DFT results

crystal, space group, case, theory, remark, calculated VBM–CBM gap [eV]
orthorhombic AlAs3BIn, Imm2, "(100) surface, d_slab = 7.6 Å", HSE, "doubtful: the step to a band edge, which was taken from another method's bands, may not hold here", 0.4